First-principles data

Calculations on a sodium interstitial defect (Na_i) in δ′-strontium metasilicate with the study of a defect (r²SCAN, against HSE06's band edges, with one trapped carrier's self-interaction removed) yield a defect's formation energy in mid-gap, under the growth that favours it of 0.74 eV and a mid-gap cost of interstitial Na from its element of 0.10 eV.

Calculations on Li4Cu3Ni3Te2O16 (R32) with r²SCAN yield a volume of 10.4 Å³ per atom.

With r²SCAN, we obtain for a dilute B solute in Ti5TaN6 (C2/m) a heat of solution of B on N's site of -0.16 eV, a heat of solution of B on N's site at saturation of 1.22 eV and a change of volume by one atom of B on N's site of 3.1 Å³.

Calculations on GdHg5(0001) surface (#189) with r²SCAN yield a work function of 3.92 eV.

Calculations on a neutral missing nitrogen atom (VN) in Zr3Al3N (#227) (N-rich) with r²SCAN yield a formation energy of 3.94 eV.

Calculations on ZrBi(010) surface (#63) with RPBE yield an adsorption energy of N by RPBE of -2.97 eV.

Calculations on δ-LiV2O5 (#63) with HSE yield a computed band gap of 1.23 eV.

Calculations on a silver interstitial defect (Ag_i) in Mg2Ti3O8 (#186) with the study of a defect (r²SCAN, against HSE06's band edges) yield a defect's formation energy in mid-gap, under the growth that favours it of 1.89 eV and an interstitial's formation energy in mid-gap, from its element of 1.89 eV.

With r²SCAN, we obtain for the (112) surface of Ta2Cu (I4/mcm) a surface energy of 2.68 J/m².

Calculations on SrZr8Nb7C16 (#2) with r²SCAN yield a volume of 12.5 Å³ per atom.

Calculations on AlTi4N3 MAX phase(10-12) surface with r²SCAN yield a surface energy of 2.16 J/m².

Calculations on MgCd2ZnTe4 (#82) with derived from HSE06, and from the study of doping limits (r²SCAN+rVV10, against HSE06's band edges) yield a span between the two doping limits of 2.06 eV.